DFT results

Task: estimate the DFT-PBEsol result for Cs2MoNaF6 (Fm-3m) (+2.4% biaxial strain in the (111) plane).
Answer: largest on-site spin moment 2.519 μB

Q: What does DFT-PBEsol give for monoclinic GaAl7P8 (Pm) (+1% uniaxial strain along [010])?
A: The low-frequency dielectric constant is 10.9.

Task: estimate the DFT-PBEsol result for rutile SnO2 (P42/mnm) (+2.4% biaxial strain in the (110) plane, other dimensions held).
Answer: strain energy per atom 21.45 meV per atom and half-trace of the in-plane stress tensor (compression negative) 11.40 GPa

Q: What does DFT-r2SCAN give for rhombohedral LaTi2BiO6 (R32) (+1.6% biaxial strain in the (0001) plane)?
A: The lattice parameter a is 5.781 Å, the lattice parameter c is 12.84 Å, the ρ_calc is 7.234 g/cm^3, the average nearest-neighbor distance ⟨dNN⟩ is 2.107 Å, the smallest first-neighbour distance of lanthanum is 2.446 Å and the longest La–X distance (X = first-shell neighbor) is 2.748 Å.